RPA@r²SCAN gives HfTa2C (Amm2) a relative energy taking the Cmmm atomic ordering with 67% unlike-species pairs as zero of 140.5 meV per atom.